WO(CH3O)2Cl2 + CH3OH → WO(CH3O)3Cl + HCl (gas-phase protonolysis) / CCSD(T)//ωB97X-D3(BJ) (remark: the same calculation in ωB97M-V missed its lab check on transition metals' reaction enthalpies) / molar reaction enthalpy ΔrH at T = 298 K: 4.8 kJ mol⁻¹
TaBr3I2 + HI → TaBr2I3 + HBr (gas-phase protonolysis) / CCSD(T)//ωB97X-D3(BJ) (remark: the same calculation in ωB97M-V missed its lab check on transition metals' reaction enthalpies) / molar reaction enthalpy ΔrH at T = 298 K: 6.9 kJ mol⁻¹
WO(CH3O)F3 + CH3OH → WO(CH3O)2F2 + HF (gas-phase protonolysis) / PBE0-D3(BJ)//ωB97X-D3(BJ) (remark: the same calculation in ωB97M-V missed its lab check on transition metals' reaction enthalpies) / molar reaction enthalpy ΔrH at T = 298 K: 9.5 kJ mol⁻¹
the gas-phase protolysis Ti(N(CH3)2)4 + HI → Ti(N(CH3)2)3I + HN(CH3)2 / PW6B95-D3(BJ)//ωB97X-D3(BJ) (remark: the same calculation in ωB97M-V missed its lab check on transition metals' reaction enthalpies) / molar reaction enthalpy ΔrH at T = 298 K: -110.0 kJ mol⁻¹
SiH2I2 + (CH3)3CNH2 → SiH2INHC(CH3)3 + HI (gas-phase protonolysis) / PW6B95-D3(BJ)//ωB97X-D3(BJ) / molar reaction enthalpy ΔrH at T = 298 K: 9.6 kJ mol⁻¹
ligand-exchange pathway from WH2Cl4 + SiH4 to WH3Cl3 + SiH3Cl in the gas phase / r²SCAN-D4//ωB97X-D3(BJ) (remark: not checked against measurements) / molar reaction enthalpy ΔrH at T = 298 K: -32.9 kJ mol⁻¹
the gas-phase ligand exchange Al(CH3)2Cl + SiH(CH3)3 → AlH(CH3)2 + SiCl(CH3)3 / PBE0-D3(BJ)//ωB97X-D3(BJ) (remark: not checked against measurements) / molar reaction enthalpy ΔrH at T = 298 K: 57.5 kJ mol⁻¹
the gas-phase ligand exchange Cu(dmap)2 + BCl3 → Cu(dmap)Cl + BCl2OCH(CH2N(CH3)2)(CH3), dmap: 1-dimethylamino-2-propoxide / ωB97M-V//ωB97X-D3(BJ) (remark: not checked against measurements) / molar reaction enthalpy ΔrH at T = 298 K: -132.8 kJ mol⁻¹ / free enthalpy of reaction ΔrG at 100 °C and 1 bar: -139.2 kJ mol⁻¹ / free enthalpy of reaction ΔrG at 200 °C and 1 bar: -141.2 kJ mol⁻¹ / free enthalpy of reaction ΔrG at 300 °C and 1 bar: -143.2 kJ mol⁻¹ / free enthalpy of reaction ΔrG at 400 °C and 1 bar: -145.3 kJ mol⁻¹
gas-phase reaction Mo(N(CH3)2)4 + cyclo[NHSiH2NHSiH2] → Mo(NHSiH2NHSiH2N(CH3)2)(N(CH3)2)3, second reactant: a molecular model of a silazane ring of two Si; surface modeled: silicon nitride / PW6B95-D3(BJ)//ωB97X-D3(BJ) (remark: not checked against measurements; a structure keeps a stray imaginary mode) / molar reaction enthalpy ΔrH at T = 298 K: -93.1 kJ mol⁻¹
the gas-phase protolysis Ta(OH)3Br2 + H2O → Ta(OH)4Br + HBr / PBE0-D3(BJ)//ωB97X-D3(BJ) (remark: the same calculation in ωB97M-V missed its lab check on transition metals' reaction enthalpies) / molar reaction enthalpy ΔrH at T = 298 K: 11.6 kJ mol⁻¹
gas-phase reaction HfCp2Cl2 + cyclo[OSiH2OSiH2] → Hf(OSiH2OSiH2(cyclo[CHCHCHCHCH]))CpCl2, second reactant: a molecular model of a siloxane ring of two Si; surface modeled: silica / r²SCAN-D4//ωB97X-D3(BJ) (remark: not checked against measurements) / molar reaction enthalpy ΔrH at T = 298 K: -80.5 kJ mol⁻¹
the gas-phase ligand exchange MoH2Cl3 + BH3 → MoH3Cl2 + BH2Cl / CCSD(T)//ωB97X-D3(BJ) (remark: not checked against measurements) / molar reaction enthalpy ΔrH at T = 298 K: 3.1 kJ mol⁻¹
gas-phase ligand exchange Zn(C2H5)2 + Al(N(CH3)2)3 → Zn(N(CH3)2)(C2H5) + Al(N(CH3)2)2(C2H5) / r²SCAN-D4//ωB97X-D3(BJ) (remark: not checked against measurements) / molar reaction enthalpy ΔrH at T = 298 K: 47.9 kJ mol⁻¹
Rh(C2H4)2(acac) + H2S → RhH(C2H4)2(acac)(SH) (gas phase, oxidative addition), acac: acetylacetonate / r²SCAN-D4//ωB97X-D3(BJ) (remark: the same calculation in ωB97M-V missed its lab check on transition metals' reaction enthalpies) / molar reaction enthalpy ΔrH at T = 298 K: 5.2 kJ mol⁻¹
Ta(OH)3Cl2 + H2O → Ta(OH)4Cl + HCl (gas-phase protonolysis) / CCSD(T)//ωB97X-D3(BJ) (remark: the same calculation in ωB97M-V missed its lab check on transition metals' reaction enthalpies) / molar reaction enthalpy ΔrH at T = 298 K: 10.8 kJ mol⁻¹
gas-phase protolysis MoH2(EtCp)2 + CH3OH → MoH2(CH3O)(EtCp) + EtCpH, EtCpH: 1-ethylcyclopentadiene / PBE0-D3(BJ)//ωB97X-D3(BJ) (remark: the same calculation in ωB97M-V missed its lab check on transition metals' reaction enthalpies) / molar reaction enthalpy ΔrH at T = 298 K: 149.3 kJ mol⁻¹
gas-phase protolysis Co(tmeda)Cl2 + CH3CH(CH3)OH → Co(CH3CH(CH3)O)(tmeda)Cl + HCl, tmeda: tetramethylethylenediamine / PBE0-D3(BJ)//ωB97X-D3(BJ) (remark: the same calculation in ωB97M-V missed its lab check on transition metals' reaction enthalpies) / molar reaction enthalpy ΔrH at T = 298 K: 92.2 kJ mol⁻¹
ligand-exchange pathway from Sn(CH3)4 + AlCl3 to Sn(CH3)3Cl + Al(CH3)Cl2 in the gas phase / PW6B95-D3(BJ)//ωB97X-D3(BJ) (remark: not checked against measurements) / molar reaction enthalpy ΔrH at T = 298 K: 5.3 kJ mol⁻¹
Si(OCH3)4 + HCl → SiCl(OCH3)3 + CH3OH (gas-phase protonolysis) / PBE0-D3(BJ)//ωB97X-D3(BJ) / molar reaction enthalpy ΔrH at T = 298 K: 4.9 kJ mol⁻¹
gas-phase reaction of TiBr4 with CH3C(O)OH to form Ti(CH3C(O)O)Br3 by proton transfer and HBr elimination / CCSD(T)//ωB97X-D3(BJ) (remark: the same calculation in ωB97M-V missed its lab check on transition metals' reaction enthalpies) / molar reaction enthalpy ΔrH at T = 298 K: 7.0 kJ mol⁻¹
In(CH3)3 + CH3CH2OH → In(CH3CH2O)(CH3)2 + CH4 (gas-phase protonolysis) / ωB97M-V//ωB97X-D3(BJ) / molar reaction enthalpy ΔrH at T = 298 K: -70.7 kJ mol⁻¹ / free enthalpy of reaction ΔrG at 100 °C and 1 bar: -57.3 kJ mol⁻¹ / free enthalpy of reaction ΔrG at 200 °C and 1 bar: -53.3 kJ mol⁻¹ / free enthalpy of reaction ΔrG at 300 °C and 1 bar: -49.2 kJ mol⁻¹ / free enthalpy of reaction ΔrG at 400 °C and 1 bar: -45.0 kJ mol⁻¹
BCl2I + HI → BClI2 + HCl (gas-phase protonolysis) / CCSD(T)//ωB97X-D3(BJ) / molar reaction enthalpy ΔrH at T = 298 K: 20.6 kJ mol⁻¹
gas-phase oxidative addition IrCp + H2O → IrHCp(OH) / PBE0-D3(BJ)//ωB97X-D3(BJ) (remark: the same calculation in ωB97M-V missed its lab check on transition metals' reaction enthalpies; strong spin-orbit coupling is left out) / molar reaction enthalpy ΔrH at T = 298 K: -267.7 kJ mol⁻¹
gas-phase elimination of Hacac (enol acetylacetone) from Rh(acac)(cod) + H2O2, forming Rh(OOH)(cod), Hacac: acetylacetone (enol), acac: acetylacetonate, cod: 1,5-cyclooctadiene / ωB97M-V//ωB97X-D3(BJ) (remark: this method missed its lab check on transition metals' reaction enthalpies) / molar reaction enthalpy ΔrH at T = 298 K: 99.1 kJ mol⁻¹ / free enthalpy of reaction ΔrG at 100 °C and 1 bar: 88.2 kJ mol⁻¹ / free enthalpy of reaction ΔrG at 200 °C and 1 bar: 84.9 kJ mol⁻¹ / free enthalpy of reaction ΔrG at 300 °C and 1 bar: 81.7 kJ mol⁻¹ / free enthalpy of reaction ΔrG at 400 °C and 1 bar: 78.5 kJ mol⁻¹
SnH3(CH3) + H2 → SnH4 + CH4 (gas-phase protonolysis) / PBE0-D3(BJ)//ωB97X-D3(BJ) / molar reaction enthalpy ΔrH at T = 298 K: -36.8 kJ mol⁻¹
TiClI3 + HCl → TiCl2I2 + HI (gas-phase protonolysis) / PBE0-D3(BJ)//ωB97X-D3(BJ) (remark: the same calculation in ωB97M-V missed its lab check on transition metals' reaction enthalpies) / molar reaction enthalpy ΔrH at T = 298 K: -7.0 kJ mol⁻¹
gas-phase oxidative addition of CH3CH2I to Co(CH2CHCH2)(CO)2 to form Co(CH2CHCH2)(C2H5)I(CO)2 / PBE0-D3(BJ)//ωB97X-D3(BJ) (remark: the same calculation in ωB97M-V missed its lab check on transition metals' reaction enthalpies; the path may end in a higher isomer of the product) / molar reaction enthalpy ΔrH at T = 298 K: -39.5 kJ mol⁻¹
the gas-phase protolysis SiHCl3 + HBr → SiHBrCl2 + HCl / ωB97M-V//ωB97X-D3(BJ) / molar reaction enthalpy ΔrH at T = 298 K: 7.2 kJ mol⁻¹ / free enthalpy of reaction ΔrG at 100 °C and 1 bar: 4.0 kJ mol⁻¹ / free enthalpy of reaction ΔrG at 200 °C and 1 bar: 3.1 kJ mol⁻¹ / free enthalpy of reaction ΔrG at 300 °C and 1 bar: 2.3 kJ mol⁻¹ / free enthalpy of reaction ΔrG at 400 °C and 1 bar: 1.4 kJ mol⁻¹
gas-phase reaction IrI3 + H2 → IrHI2 + HI / CCSD(T)//PBE0-D3(BJ) (remark: not checked against measurements; a ground state's spin is unsure; the program warned about an electronic state) / ΔH(298 K) of reaction: 25.3 kJ mol⁻¹
gas-phase oxidative addition Mo(CH2CHCH2)Cp(CO) + HI → MoH(CH2CHCH2)CpI(CO) / PW6B95-D3(BJ)//ωB97X-D3(BJ) (remark: the same calculation in ωB97M-V missed its lab check on transition metals' reaction enthalpies; the path may end in a higher isomer of the product) / molar reaction enthalpy ΔrH at T = 298 K: -156.3 kJ mol⁻¹
gas-phase abstraction Ni(Me-amd)2 + CH3 → Ni(CH3NC(CH2)NCH3)(Me-amd) + CH4, Me-amd: N,N'-dimethylacetamidinate / r²SCAN-D4//ωB97X-D3(BJ) (remark: the same calculation in ωB97M-V missed its lab check on transition metals' reaction enthalpies) / molar reaction enthalpy ΔrH at T = 298 K: -47.9 kJ mol⁻¹
MoO(CH3O)Cl3 + CH3OH → MoO(CH3O)2Cl2 + HCl (gas-phase protonolysis) / r²SCAN-D4//ωB97X-D3(BJ) (remark: the same calculation in ωB97M-V missed its lab check on transition metals' reaction enthalpies) / molar reaction enthalpy ΔrH at T = 298 K: -31.9 kJ mol⁻¹